DFT-PBEsol gives In₆AlAsSb₆ (space group Imm2) a formation energy of -0.09 eV/atom.